Simulation summary

(101)-oriented La₅Ga₄Al surface (space group P4/mmm, tetragonal), thickness t = 14.6 Å
functional: HISS
theoretical band-gap energy: 0.00 eV